Computed values

Formula & Space group & Case & Functional & Result \\
\hline
LiNbO3-type TiZnO$_{3}$ & - & element: Zn & r2SCAN+U, harmonic & r2SCAN+U frequency of the lowest zone-center optical mode (imaginary reported as negative) 125 cm-1; r2SCAN+U wavenumber of the highest optical mode at Γ excluding the non-analytical term 779 cm-1; lowest phonon frequency at cell-doubling wave vectors (r2SCAN+U, negative if imaginary) 97 cm-1; wavenumber of the largest imaginary mode at the r²SCAN+U level (written as negative, 0 if absent) 0 cm-1; maximum phonon frequency (r2SCAN+U) 786 cm-1; average phonon frequency (r2SCAN+U) 355 cm-1 \\
CrGaO$_{3}$ & No. 15 & element: Ga & harmonic phonons (r2SCAN+U, with PBEsol+U's Born charges) & r2SCAN+U frequency of the lowest zone-center optical mode (imaginary reported as negative) 115 cm-1; r2SCAN+U wavenumber of the highest optical mode at Γ excluding the non-analytical term 758 cm-1; lowest phonon frequency at cell-doubling wave vectors (r2SCAN+U, negative if imaginary) 82 cm-1; wavenumber of the largest imaginary mode at the r²SCAN+U level (written as negative, 0 if absent) 0 cm-1; maximum phonon frequency (r2SCAN+U) 788 cm-1; average phonon frequency (r2SCAN+U) 414 cm-1 \\
Mn$_{2}$Ca$_{3}$Si$_{3}$O$_{12}$ & No. 88 & - & harmonic phonons (r2SCAN+U, with PBEsol+U's Born charges) & r2SCAN+U frequency of the lowest zone-center optical mode (imaginary reported as negative) 78 cm-1; average phonon frequency (r2SCAN+U) 439 cm-1; zero-point energy (r2SCAN+U) 81.7 meV per atom; maximum phonon frequency (r2SCAN+U) 997 cm-1; r2SCAN+U rms vibrational amplitude of O per Cartesian direction at 0 K 0.0537 Å; average O force constant from r2SCAN with a Hubbard U correction 272 N/m \\
V$_{3}$NbO$_{8}$ & No. 65 & - & r2SCAN+U, harmonic & r2SCAN+U frequency of the lowest zone-center optical mode (imaginary reported as negative) -196 cm-1; r2SCAN+U wavenumber of the highest optical mode at Γ excluding the non-analytical term 809 cm-1; lowest phonon frequency at cell-doubling wave vectors (r2SCAN+U, negative if imaginary) -133 cm-1; wavenumber of the largest imaginary mode at the r²SCAN+U level (written as negative, 0 if absent) -196 cm-1; maximum phonon frequency (r2SCAN+U) 817 cm-1 \\
MgMn$_{2}$P$_{2}$O$_{8}$ & No. 14 & - & harmonic phonons (r2SCAN+U, with PBEsol+U's Born charges) & r2SCAN+U frequency of the lowest zone-center optical mode (imaginary reported as negative) 84 cm-1; r2SCAN+U wavenumber of the highest optical mode at Γ excluding the non-analytical term 1149 cm-1; lowest phonon frequency at cell-doubling wave vectors (r2SCAN+U, negative if imaginary) 49 cm-1; wavenumber of the largest imaginary mode at the r²SCAN+U level (written as negative, 0 if absent) 0 cm-1; maximum phonon frequency (r2SCAN+U) 1159 cm-1; average phonon frequency (r2SCAN+U) 465 cm-1 \\
Mo$_{2}$Cu$_{3}$O$_{9}$ & No. 2 & - & harmonic phonons (r2SCAN+U, with PBEsol+U's Born charges) & r2SCAN+U frequency of the lowest zone-center optical mode (imaginary reported as negative) 55 cm-1; average phonon frequency (r2SCAN+U) 370 cm-1; zero-point energy (r2SCAN+U) 68.8 meV per atom; maximum phonon frequency (r2SCAN+U) 995 cm-1; r2SCAN+U rms vibrational amplitude of Cu per Cartesian direction at 0 K 0.0444 Å; average Cu force constant from r2SCAN with a Hubbard U correction 206 N/m \\
SrNi4O8 & R-3m & - & harmonic phonons (r2SCAN+U, with PBEsol+U's Born charges) & r2SCAN+U frequency of the lowest zone-center optical mode (imaginary reported as negative) 93 cm-1; average phonon frequency (r2SCAN+U) 417 cm-1; zero-point energy (r2SCAN+U) 77.6 meV per atom; maximum phonon frequency (r2SCAN+U) 672 cm-1; r2SCAN+U lattice heat capacity per unit volume at 298 K in the harmonic approximation 2.284 MJ/(m³·K) \\
Ca$_{6}$MnScB$_{6}$O$_{18}$ & No. 2 & - & harmonic phonons (r2SCAN+U, with PBEsol+U's Born charges) & r2SCAN+U frequency of the lowest zone-center optical mode (imaginary reported as negative) 64 cm-1; r2SCAN+U wavenumber of the highest optical mode at Γ excluding the non-analytical term 1353 cm-1; lowest phonon frequency at cell-doubling wave vectors (r2SCAN+U, negative if imaginary) 55 cm-1; wavenumber of the largest imaginary mode at the r²SCAN+U level (written as negative, 0 if absent) 0 cm-1; maximum phonon frequency (r2SCAN+U) 1389 cm-1; average phonon frequency (r2SCAN+U) 490 cm-1 \\
VMgO$_{3}$ & No. 63 & - & harmonic phonons (r2SCAN+U, with PBEsol+U's Born charges) & r2SCAN+U frequency of the lowest zone-center optical mode (imaginary reported as negative) 93 cm-1; r2SCAN+U wavenumber of the highest optical mode at Γ excluding the non-analytical term 993 cm-1; lowest phonon frequency at cell-doubling wave vectors (r2SCAN+U, negative if imaginary) 57 cm-1; wavenumber of the largest imaginary mode at the r²SCAN+U level (written as negative, 0 if absent) 0 cm-1; maximum phonon frequency (r2SCAN+U) 1071 cm-1; average phonon frequency (r2SCAN+U) 415 cm-1 \\
pseudobrookite Ti$_{2}$CoO$_{5}$ & - & - & harmonic phonons (r2SCAN+U, with PBEsol+U's Born charges) & r2SCAN+U frequency of the lowest zone-center optical mode (imaginary reported as negative) 105 cm-1; r2SCAN+U wavenumber of the highest optical mode at Γ excluding the non-analytical term 776 cm-1; lowest phonon frequency at cell-doubling wave vectors (r2SCAN+U, negative if imaginary) 64 cm-1; wavenumber of the largest imaginary mode at the r²SCAN+U level (written as negative, 0 if absent) 0 cm-1; maximum phonon frequency (r2SCAN+U) 859 cm-1; average phonon frequency (r2SCAN+U) 377 cm-1 \\
CaFe3Ti4O12 & Im-3 & element: Fe & harmonic phonons (r2SCAN+U, with PBEsol+U's Born charges) & r2SCAN+U frequency of the lowest zone-center optical mode (imaginary reported as negative) -39 cm-1; r2SCAN+U wavenumber of the highest optical mode at Γ excluding the non-analytical term 748 cm-1; lowest phonon frequency at cell-doubling wave vectors (r2SCAN+U, negative if imaginary) -18 cm-1; wavenumber of the largest imaginary mode at the r²SCAN+U level (written as negative, 0 if absent) -39 cm-1; maximum phonon frequency (r2SCAN+U) 786 cm-1 \\
hexagonal perovskite barium nickelate & - & at: M & r2SCAN+U, harmonic & r2SCAN+U frequency of the lowest zone-center optical mode (imaginary reported as negative) 33 cm-1; r2SCAN+U wavenumber of the highest optical mode at Γ excluding the non-analytical term 647 cm-1; lowest phonon frequency at cell-doubling wave vectors (r2SCAN+U, negative if imaginary) -18 cm-1; wavenumber of the largest imaginary mode at the r²SCAN+U level (written as negative, 0 if absent) -21 cm-1; maximum phonon frequency (r2SCAN+U) 668 cm-1; lowest phonon at M (negative if imaginary) by r2SCAN+U -18 cm⁻¹ \\
Fe$_{2}$Ba$_{3}$O$_{6}$ & No. 139 & - & harmonic phonons (r2SCAN+U, with PBEsol+U's Born charges) & r2SCAN+U frequency of the lowest zone-center optical mode (imaginary reported as negative) 67 cm-1; r2SCAN+U wavenumber of the highest optical mode at Γ excluding the non-analytical term 600 cm-1; lowest phonon frequency at cell-doubling wave vectors (r2SCAN+U, negative if imaginary) 36 cm-1; wavenumber of the largest imaginary mode at the r²SCAN+U level (written as negative, 0 if absent) 0 cm-1; maximum phonon frequency (r2SCAN+U) 633 cm-1; average phonon frequency (r2SCAN+U) 263 cm-1 \\
V$_{4}$SrO$_{9}$ & No. 85 & - & harmonic phonons (r2SCAN+U, with PBEsol+U's Born charges) & r2SCAN+U frequency of the lowest zone-center optical mode (imaginary reported as negative) 99 cm-1; r2SCAN+U wavenumber of the highest optical mode at Γ excluding the non-analytical term 1035 cm-1; lowest phonon frequency at cell-doubling wave vectors (r2SCAN+U, negative if imaginary) 38 cm-1; wavenumber of the largest imaginary mode at the r²SCAN+U level (written as negative, 0 if absent) 0 cm-1; maximum phonon frequency (r2SCAN+U) 1072 cm-1; average phonon frequency (r2SCAN+U) 399 cm-1 \\
Mn$_{4}$Sr$_{7}$O$_{13}$ & No. 14 & - & harmonic phonons (r2SCAN+U, with PBEsol+U's Born charges) & r2SCAN+U frequency of the lowest zone-center optical mode (imaginary reported as negative) 73 cm-1; average phonon frequency (r2SCAN+U) 296 cm-1; zero-point energy (r2SCAN+U) 55.1 meV per atom; maximum phonon frequency (r2SCAN+U) 763 cm-1; r2SCAN+U lattice heat capacity per unit volume at 298 K in the harmonic approximation 2.418 MJ/(m³·K) \\
NiLaB$_{3}$O$_{7}$ & No. 67 & - & harmonic phonons (r2SCAN+U, with PBEsol+U's Born charges) & r2SCAN+U frequency of the lowest zone-center optical mode (imaginary reported as negative) 84 cm-1; r2SCAN+U wavenumber of the highest optical mode at Γ excluding the non-analytical term 1170 cm-1; lowest phonon frequency at cell-doubling wave vectors (r2SCAN+U, negative if imaginary) 75 cm-1; wavenumber of the largest imaginary mode at the r²SCAN+U level (written as negative, 0 if absent) 0 cm-1; maximum phonon frequency (r2SCAN+U) 1343 cm-1; average phonon frequency (r2SCAN+U) 566 cm-1 \\
Ti$_{5}$Sr$_{3}$O$_{12}$ & No. 230 & - & harmonic phonons (r2SCAN+U, with PBEsol+U's Born charges) & r2SCAN+U frequency of the lowest zone-center optical mode (imaginary reported as negative) 89 cm-1; average phonon frequency (r2SCAN+U) 350.7 cm-1; zero-point energy (r2SCAN+U) 65.2 meV per atom; r2SCAN+U wavenumber of the highest phonon mode 818 cm-1 \\
V$_{2}$Mn$_{3}$Si$_{3}$O$_{12}$ garnet & - & - & harmonic phonons (r2SCAN+U, with PBEsol+U's Born charges) & r2SCAN+U frequency of the lowest zone-center optical mode (imaginary reported as negative) 84 cm-1; average phonon frequency (r2SCAN+U) 430 cm-1; zero-point energy (r2SCAN+U) 79.9 meV per atom; maximum phonon frequency (r2SCAN+U) 1008 cm-1; r2SCAN+U rms vibrational amplitude of O per Cartesian direction at 0 K 0.0549 Å; average O force constant from r2SCAN with a Hubbard U correction 276 N/m \\
V$_{6}$Mg$_{2}$Cu$_{8}$BaO$_{26}$ & No. 6 & - & harmonic phonons (r2SCAN+U, with PBEsol+U's Born charges) & r2SCAN+U frequency of the lowest zone-center optical mode (imaginary reported as negative) -28 cm-1; r2SCAN+U wavenumber of the highest optical mode at Γ excluding the non-analytical term 970 cm-1; lowest phonon frequency at cell-doubling wave vectors (r2SCAN+U, negative if imaginary) -31 cm-1; wavenumber of the largest imaginary mode at the r²SCAN+U level (written as negative, 0 if absent) -31 cm-1; maximum phonon frequency (r2SCAN+U) 1003 cm-1 \\